{"compound": "melt-quenched amorphous tantalum zirconium niobium oxide (Zr/(Ta+Zr+Nb) = 0.23, Nb/(Ta+Zr+Nb) = 0.05)", "method": "r2SCAN", "remark": "a learned potential made the glass", "static dielectric constant": 18.1}
{"compound": "amorphous Y48Ta26Zr26 oxide", "method": "r2SCAN", "remark": "a learned potential made the glass", "static dielectric constant": 20.8}
{"compound": "melt-quenched amorphous lead tantalum oxide (Ta/(Pb+Ta) = 0.5)", "method": "r2SCAN", "remark": "a learned potential made the glass", "static dielectric constant": 22.4}
{"compound": "melt-quenched amorphous Te-Ge-Se (39 at.% Ge and 11 at.% Se, balance Te)", "method": "r2SCAN", "remark": "a learned potential made the glass", "static dielectric constant": 21.9}
{"compound": "amorphous Si85B15 oxynitride with 50% N", "method": "r2SCAN", "remark": "a learned potential made the glass", "static dielectric constant": 6.10}
{"compound": "melt-quenched amorphous SiCaON (35.1 at.% Si, 5.2 at.% Ca, 28 at.% O and 31.6 at.% N)", "method": "r2SCAN", "remark": "a learned potential made the glass", "static dielectric constant": 7.61}
{"compound": "melt-quenched amorphous hafnium silicon oxide (Hf0.53Si0.47O2)", "method": "r2SCAN", "remark": "a learned potential made the glass", "static dielectric constant": 10.9}
{"compound": "melt-quenched amorphous AlLaON (32.9 at.% Al, 9.8 at.% La, 43.5 at.% O and 13.7 at.% N)", "method": "r2SCAN", "remark": "a learned potential made the glass", "static dielectric constant": 13.4}
{"compound": "melt-quenched amorphous SiBON (21.8 at.% Si, 15.8 at.% B, 52.4 at.% O and 10 at.% N)", "method": "r2SCAN", "remark": "a learned potential made the glass", "static dielectric constant": 4.27}
{"compound": "melt-quenched amorphous lanthanum zirconium oxide (Zr/(La+Zr) = 0.46)", "method": "r2SCAN", "remark": "a learned potential made the glass", "static dielectric constant": 26.1}
{"compound": "amorphous Pb50Nb27Hf23 oxide", "method": "r2SCAN", "remark": "a learned potential made the glass", "static dielectric constant": 20.8}
{"compound": "amorphous Zn80In20 oxide", "method": "r2SCAN", "remark": "a learned potential made the glass", "static dielectric constant": 13.9}
{"compound": "melt-quenched amorphous SiBaON (35.7 at.% Si, 2.7 at.% Ba, 37 at.% O and 24.7 at.% N)", "method": "r2SCAN", "remark": "a learned potential made the glass", "static dielectric constant": 6.79}
{"compound": "melt-quenched amorphous indium germanium tin oxide (Ge/(In+Ge+Sn) = 0.13, Sn/(In+Ge+Sn) = 0.13)", "method": "r2SCAN", "remark": "a learned potential made the glass", "static dielectric constant": 16.7}
{"compound": "melt-quenched amorphous lanthanum hafnium yttrium oxide (Hf/(La+Hf+Y) = 0.29, Y/(La+Hf+Y) = 0.13)", "method": "r2SCAN", "remark": "a learned potential made the glass", "static dielectric constant": 22.9}
{"compound": "melt-quenched amorphous hafnium tantalum magnesium oxide (Ta/(Hf+Ta+Mg) = 0.14, Mg/(Hf+Ta+Mg) = 0.12)", "method": "r2SCAN", "remark": "a learned potential made the glass", "static dielectric constant": 18.4}
{"compound": "melt-quenched amorphous ITZO (In:Zn:Sn = 36:35:29)", "method": "r2SCAN", "remark": "a learned potential made the glass", "static dielectric constant": 15.2}
{"compound": "melt-quenched amorphous silicon boron yttrium oxide (B/(Si+B+Y) = 0.36, Y/(Si+B+Y) = 0.13)", "method": "r2SCAN", "remark": "a learned potential made the glass", "static dielectric constant": 4.89}
{"compound": "melt-quenched amorphous aluminum niobium oxide (Nb/(Al+Nb) = 0.28)", "method": "r2SCAN", "remark": "a learned potential made the glass", "static dielectric constant": 12.2}
{"compound": "melt-quenched amorphous hafnium magnesium titanium oxide (Mg/(Hf+Mg+Ti) = 0.37, Ti/(Hf+Mg+Ti) = 0.13)", "method": "r2SCAN", "remark": "a learned potential made the glass", "static dielectric constant": 18.3}
{"compound": "melt-quenched amorphous ZTO (Zn:Sn = 53:47)", "method": "r2SCAN", "remark": "a learned potential made the glass", "static dielectric constant": 14.1}
{"compound": "amorphous Ta34Zr25Al23La18 oxide", "method": "r2SCAN", "remark": "a learned potential made the glass", "static dielectric constant": 18.3}
{"compound": "melt-quenched amorphous SiBLaON (21.9 at.% Si, 14.9 at.% B, 4.5 at.% La, 30.5 at.% O and 28.2 at.% N)", "method": "r2SCAN", "remark": "a learned potential made the glass", "static dielectric constant": 7.53}
{"compound": "melt-quenched amorphous Te-Ge-Se-Sb (31 at.% Ge, 30 at.% Se and 7 at.% Sb, balance Te)", "method": "r2SCAN", "remark": "a learned potential made the glass", "static dielectric constant": 19.4}